DFT results

V2MoO8 (010) (Cmm2)/LaCuO2 (01-12) (R-3m); r²SCAN+rVV10 with HSE06 band edges; valence-band offset (film minus the substrate): -0.59 eV; conduction-band offset (film minus the substrate): -2.46 eV
Y on BeTe(001); r2SCAN meta-GGA; energy per unit interface area: -1.54 J m⁻²
a-HfO2 covered by crystalline Ti3AlN4, interfacial oxygen 7 nm⁻²; r2SCAN meta-GGA (remark: a learned potential made the glass; this method failed its lab check); effective work function (EWF): 5.347 eV
NiZn/Si (001) interface; r²SCAN with HSE06 band edges (remark: this method failed its lab check); n-type Schottky barrier: 0.55 eV; p-type Schottky barrier: 0.57 eV
Ir (111) (Fm-3m) on a Sr2PdO3 (001) (Immm) substrate; r²SCAN+rVV10; minimum distance across the interface d_min: 3.04 Å; potential step due to the interface dipole: 2.66 eV
P-4m2 Ga2AsP(100) [zincblende (110)] on I-42d CuAlSe2(110); HSE06 hybrid DFT (remark: not checked against measurements); valence-band offset (film minus the substrate): 0.38 eV; conduction-band offset (film minus the substrate): -0.16 eV
ScAlN2 (110) (Pmc2_1) on a Fe (110) (Im-3m) substrate; r²SCAN+rVV10 (remark: this method missed its lab check); out-of-plane static dielectric constant of the film material (bulk value): 10.3; bulk-crystal electronic permittivity of the film material in the film's out-of-plane direction: 5.37
BeS (110) (F-43m)/Ca2SnO4 (101) (Pbam); r²SCAN+rVV10 with HSE06 band edges; valence-band offset (film minus the substrate): 1.42 eV; conduction-band offset (film minus the substrate): 1.02 eV